Computed values

Mg2MnWO6 in R3 was studied in r2SCAN+U, where its spin polarisation of the current along its most favourable direction equals 0.0 %, its maximum altermagnetic spin splitting equals 0.00 eV and its mean altermagnetic band splitting equals 0.000 eV.
Within r2SCAN+U, TlMn2F5 in Cmmm is found to have a spin polarisation of the current along its most favourable direction of 0.0 %, a maximum altermagnetic spin splitting of 0.00 eV and a mean altermagnetic band splitting of 0.000 eV.
Within r2SCAN+U, K2VBr4F2 in I4/mmm is found to have a spin polarisation of the current along its most favourable direction of 0.0 %, a maximum altermagnetic spin splitting of 0.00 eV and a mean altermagnetic band splitting of 0.000 eV.
Within DFT (r2SCAN), infinite-layer SrCuO2 in P4/mmm is found to have a spin polarisation of the current along its most favourable direction of 0.0 %, a maximum altermagnetic spin splitting of 0.00 eV and a mean altermagnetic band splitting of 0.000 eV.
TlFe2S3 in Cmcm was studied in DFT (r2SCAN), where its spin polarisation of the current along its most favourable direction equals 0.0 %, its maximum altermagnetic spin splitting equals 0.00 eV, its mean altermagnetic band splitting equals 0.000 eV and its altermagnetic (AM) stabilisation energy ΔE = min(E_non-AM) − min(EAM) equals -1.0 meV per magnetic atom.
Within r2SCAN+U, NaZr2VF11 in C2/m is found to have a spin polarisation of the current along its most favourable direction of 0.0 %, a maximum altermagnetic spin splitting of 0.00 eV and a mean altermagnetic band splitting of 0.000 eV.
Sr2FeRuO6 in P4/mbm was studied in DFT (r2SCAN), where its spin polarisation of the current along its most favourable direction equals 0.0 %, its maximum altermagnetic spin splitting equals 0.00 eV, its mean altermagnetic band splitting equals 0.000 eV and its altermagnetic (AM) stabilisation energy ΔE = min(E_non-AM) − min(EAM) equals -13.3 meV per magnetic atom.
MgMn4Te5 in C222_1 was studied in r2SCAN+rVV10, where its spin polarisation of the current along its most favourable direction equals 0.0 %, its maximum altermagnetic spin splitting equals 0.00 eV, its mean altermagnetic band splitting equals 0.000 eV and its altermagnetic (AM) stabilisation energy ΔE = min(E_non-AM) − min(EAM) equals -10.5 meV per magnetic atom.
BaCrF4 in I4/mcm was studied in r2SCAN+U, where its spin polarisation of the current along its most favourable direction equals 0.0 %, its maximum altermagnetic spin splitting equals 0.00 eV, its mean altermagnetic band splitting equals 0.000 eV and its altermagnetic (AM) stabilisation energy ΔE = min(E_non-AM) − min(EAM) equals -0.4 meV per magnetic atom.
CrSnSbO6 in P4_2nm was studied in r2SCAN+U, where its spin polarisation of the current along its most favourable direction equals 0.0 %, its maximum altermagnetic spin splitting equals 0.00 eV, its mean altermagnetic band splitting equals 0.000 eV and its altermagnetic (AM) stabilisation energy ΔE = min(E_non-AM) − min(EAM) equals -1.3 meV per magnetic atom.
CrNb2S4 in Cc was studied in r2SCAN+rVV10, where its spin polarisation of the current along its most favourable direction equals 0.0 %, its maximum altermagnetic spin splitting equals 0.00 eV, its mean altermagnetic band splitting equals 0.000 eV and its altermagnetic (AM) stabilisation energy ΔE = min(E_non-AM) − min(EAM) equals -38.2 meV per magnetic atom.
Within r2SCAN+U, FeCr2O4 in Cmcm is found to have a spin polarisation of the current along its most favourable direction of 0.0 %, a maximum altermagnetic spin splitting of 0.00 eV, a mean altermagnetic band splitting of 0.000 eV and an altermagnetic (AM) stabilisation energy ΔE = min(E_non-AM) − min(EAM) of -34.2 meV per magnetic atom.
Within r2SCAN+U+rVV10, VReBr6 in R3 is found to have a spin polarisation of the current along its most favourable direction of 0.0 %, a maximum altermagnetic spin splitting of 0.00 eV and a mean altermagnetic band splitting of 0.000 eV.
paramontroseite vanadium dioxide was studied in r2SCAN+U, where its spin polarisation of the current along its most favourable direction equals 0.0 %, its maximum altermagnetic spin splitting equals 0.00 eV, its mean altermagnetic band splitting equals 0.000 eV and its altermagnetic (AM) stabilisation energy ΔE = min(E_non-AM) − min(EAM) equals -14.6 meV per magnetic atom.
Fe4SiO5(PO4)F in Cc was studied in r2SCAN+U, where its spin polarisation of the current along its most favourable direction equals 0.0 %, its maximum altermagnetic spin splitting equals 0.00 eV, its mean altermagnetic band splitting equals 0.000 eV and its altermagnetic (AM) stabilisation energy ΔE = min(E_non-AM) − min(EAM) equals -3.3 meV per magnetic atom.
Within r2SCAN+U, MnMo2O4 in R-3m is found to have a spin polarisation of the current along its most favourable direction of 0.0 %, a maximum altermagnetic spin splitting of 0.00 eV and a mean altermagnetic band splitting of 0.000 eV.
MnRhGe in Pnma was studied in DFT (r2SCAN), where its spin polarisation of the current along its most favourable direction equals 0.0 %, its maximum altermagnetic spin splitting equals 0.00 eV, its mean altermagnetic band splitting equals 0.000 eV and its altermagnetic (AM) stabilisation energy ΔE = min(E_non-AM) − min(EAM) equals -65.3 meV per magnetic atom.
MnCrSbO6 in P-421m was studied in r2SCAN+U, where its spin polarisation of the current along its most favourable direction equals 0.0 %, its maximum altermagnetic spin splitting equals 0.00 eV, its mean altermagnetic band splitting equals 0.000 eV and its altermagnetic (AM) stabilisation energy ΔE = min(E_non-AM) − min(EAM) equals -6.8 meV per magnetic atom.
Within r2SCAN+U, MnTaO3F in P2_1 is found to have a spin polarisation of the current along its most favourable direction of 0.0 %, a maximum altermagnetic spin splitting of 0.00 eV, a mean altermagnetic band splitting of 0.000 eV and an altermagnetic (AM) stabilisation energy ΔE = min(E_non-AM) − min(EAM) of -1.1 meV per magnetic atom.
belloite (Cu(OH)Cl) was studied in r2SCAN+rVV10, where its spin polarisation of the current along its most favourable direction equals 0.0 %, its maximum altermagnetic spin splitting equals 0.00 eV, its mean altermagnetic band splitting equals 0.000 eV and its altermagnetic (AM) stabilisation energy ΔE = min(E_non-AM) − min(EAM) equals -2.1 meV per magnetic atom.
Within DFT (r2SCAN), RbRuTeO6 in Imma is found to have a spin polarisation of the current along its most favourable direction of 0.0 %, a maximum altermagnetic spin splitting of 0.00 eV, a mean altermagnetic band splitting of 0.000 eV and an altermagnetic (AM) stabilisation energy ΔE = min(E_non-AM) − min(EAM) of -4.9 meV per magnetic atom.
Within r2SCAN+U, Ca2NiTeO6 in P2_1/c is found to have a spin polarisation of the current along its most favourable direction of 0.0 %, a maximum altermagnetic spin splitting of 0.00 eV, a mean altermagnetic band splitting of 0.000 eV and an altermagnetic (AM) stabilisation energy ΔE = min(E_non-AM) − min(EAM) of -0.3 meV per magnetic atom.
Within r2SCAN+U, 9R-CsCoF3 is found to have a spin polarisation of the current along its most favourable direction of 0.0 %, a maximum altermagnetic spin splitting of 0.00 eV and a mean altermagnetic band splitting of 0.000 eV.
Within DFT (r2SCAN), K2OsSbO6 in Imma is found to have a spin polarisation of the current along its most favourable direction of 0.0 %, a maximum altermagnetic spin splitting of 0.00 eV, a mean altermagnetic band splitting of 0.000 eV and an altermagnetic (AM) stabilisation energy ΔE = min(E_non-AM) − min(EAM) of -0.8 meV per magnetic atom.